Computed values

## AgNiTi₄ (P4/mmm, No. 123), ε_biax = -1% in the (110) plane
HSEsol results
atomic volume: 15.2 A^3/atom

## Mo2ZrSe5Te (P3m1)
rMS-RPBEl results
density of states within about 0.2 eV of the Fermi energy: 0.353 states/eV per atom

## Ba₃C (Cmme, No. 67)
HISS results
calculated band gap E_g: 0.00 eV

## Cu₄La₂P₃ (I4̄m2, No. 119)
MACE-MPA-0 (machine-learned potential) results
arithmetic mean of the Voigt and Reuss shear moduli: 40.72 GPa
Young's modulus (Voigt–Reuss–Hill average): 106.4 GPa
C11: 159.2 GPa
C12: 66.07 GPa
C13: 51.44 GPa
C33: 170.9 GPa

## AlGa₂B₂P₅ (R3m, No. 160), R3m-ordered, unlike-pair fraction 29%
GAM results
remark: doubtful: it includes the strain energy of another functional's geometry
ΔH_f: 0.02 eV per atom

## SnInAgTe₄ (I4̄, No. 82)
MACE-MPA-0 (machine-learned potential) results
ΔH_f: -0.26 eV per atom

## PAuF₆ (Fm3̄m, No. 225)
SevenNet-l3i5 (machine-learned potential) results
atomic volume: 18.5 A^3/atom

## AlIn2N2P (P3m1)
r2SCAN-L results
density of states within about 0.2 eV of the Fermi energy: 0.112 states/eV per atom

## wurtzite gallium phosphide
PBEsol+D3 results
electron effective mass m*: 0.18 m0
expt.: GaP (F-43m): electron mass = 0.25 m_e (n-type, cyclotron mass, B along [100], pulsed-field cyclotron resonance)

## C₂₈H₃₀O₂S₂ (P1̄, No. 2)
rVV10 results
softest optical mode frequency at q = 0 (negative if unstable): 38.24 cm^-1

## neptunium nitride (Fm3̄m, No. 225)
MACE-MPA-0 (machine-learned potential) results
bulk modulus B: 177 GPa

## C20H14N2 (P-1), at 2 GPa
r2SCAN+D3(BJ) results
electron effective mass m*: 2.30 m0

## CoFe₂Mn₃ (Pm, No. 6)
DFT (r2SCAN) results
net magnetization: 3.02 μB per atom

## IrFeMoGe (F4̄3m, No. 216)
DFT (PBEsol) results
remark: not the ground state
ΔH_f: -0.06 eV per atom

## GaPt₆Ta (Amm2, No. 38)
DFT (r2SCAN) results
density of states within about 0.4 eV of the Fermi energy: 0.286 states/eV per atom
energy relative to the P4/mmm ordering: 8.021 meV atom⁻¹

## GaAl₂P₂As (Immm, No. 71), at 10 GPa
DFT (PBEsol) results
atomic volume: 15.5 A^3/atom

## C₂H₂N₂Se (Pnma, No. 62)
rVV10 results
m_h* (harmonic average over directions): 2.377 m0

## CuAgSc2S3Te (Cm)
hybrid DFT (HSE06) results
average Sc-site bond length (3 nearest neighbors): 2.458 Å

## ZnPb₄S₄Te (I4/m, No. 87)
DFT (PBEsol) results
atomic volume: 25.2 A^3/atom

## pyrite-type lead dioxide (Pa3̄, No. 205), +1.5% strain applied along the [001] axis
TM results
strain energy: 1.061 meV atom⁻¹
σ (uniaxial, tension positive): 1.888 GPa

## PtCoMg₄Ba₂ (Pm, No. 6)
hybrid DFT (HSE06) results
calculated band gap E_g: 0.00 eV

## Sn₂AuNi₉ (P3̄m1, No. 164)
MACE-MPA-0 (machine-learned potential) results
C11: 254.9 GPa
C12: 139.2 GPa
C13: 104.5 GPa
C33: 275.6 GPa
C44: 20.62 GPa

## Rb₂GeBr₂I₂ (I4/mmm, No. 139), ε_biax = -1% in the (001) plane
hybrid DFT (HSE06) results
atomic volume: 39.9 A^3/atom

## CuCN (P6mm), -1.2% biaxial strain in the (11-20) plane
hybrid DFT (HSE06) results
calculated band gap E_g: 3.02 eV